1. Nb<sub>3</sub>MoC<sub>4</sub> in Cmmm, #65: r2SCAN shear modulus 211 GPa, Young's modulus 519 GPa
2. Li2Zr2N3 in R-3m: r2SCAN+rVV10 contrast of the reflectance between polarisations at 1064 nm 53 points
3. Zn<sub>8</sub>Si<sub>18</sub>O<sub>41</sub>(BO<sub>3</sub>)<sub>2</sub> in P1, #1: HSE06 calculated band gap 5.28 eV
4. Ni<sub>2</sub>O<sub>3</sub>H<sub>2</sub>Cl in Pnma, #62, temperature: 300: Boltzmann equation in PET-OMat, on a structure that the potential relaxed and DFT didn't mean lattice thermal conductivity at 300 K by the Boltzmann equation in a learned potential 3.72 W/(m K), lattice thermal conductivity in its best direction at 300 K by the Boltzmann equation in a learned potential 4.27 W/(m K), lattice thermal conductivity in its worst direction at 300 K by the Boltzmann equation in a learned potential 3.30 W/(m K), ratio of the best direction's lattice thermal conductivity to the worst's at 300 K by the Boltzmann equation in a learned potential 1.29, mean lattice thermal conductivity with one isotope of each element at 300 K by the Boltzmann equation in a learned potential 3.75 W/(m K), mean width of the phonons, as a share of their frequency, at 300 K by the Boltzmann equation in a learned potential 3.71 %
5. Mg<sub>3</sub>PN in Pm-3m, #221: HSE06 calculated least direct gap 2.50 eV
6. SiB2O5 in Pbam: r2SCAN, harmonic lowest optical phonon at Γ (negative if imaginary) by r2SCAN 130 cm⁻¹, highest phonon at Γ without the LO shift by r2SCAN 1454 cm⁻¹, lowest phonon among the waves that double the cell (negative if imaginary) by r2SCAN 101 cm⁻¹, most imaginary phonon (negative, or 0 if there is none) by r2SCAN 0 cm⁻¹, top of the phonon spectrum by r2SCAN 1560 cm⁻¹, mean phonon frequency by r2SCAN 653 cm⁻¹
7. TiCl<sub>2</sub> in P6<sub>3</sub>/mmc, #194: r2SCAN calculated Kane energy of the transition across the least direct gap 0.86 eV, calculated height of the onset of absorption above the band gap 0.23 eV
8. Ta<sub>6</sub>CoSb in Pm-3, #200: r2SCAN largest atomic moment 1.73 μB, magnetisation 0.00 T, size of the spin polarisation at Fermi level 0.00 %, lead of parallel spins over the best other order -13 meV per magnetic atom
9. Cs<sub>4</sub>Cu<sub>2</sub>Cd<sub>5</sub>S<sub>8</sub> in C2, #5: HSE06 calculated least direct gap 2.39 eV
10. Al<sub>2</sub>N<sub>3</sub>H<sub>3</sub> in Cmc2<sub>1</sub>, #36: an optimally tuned hybrid calculated band gap 6.07 eV
11. Ti<sub>8</sub>C<sub>3</sub>N<sub>2</sub> in C2/m, #12: time-dependent r2SCAN main peak of electron energy loss by TDDFT 20.9 eV
12. LiMgAg<sub>6</sub> in Fm-3m, #225: r2SCAN magnetic moment 0.00 μB per atom